Simulation summary

crystal & space group & method & calculated energy gap [eV] \\
\hline
monoclinic W$_{6}$TaTi$_{2}$ & C2/m & MS2 & 0.00 \\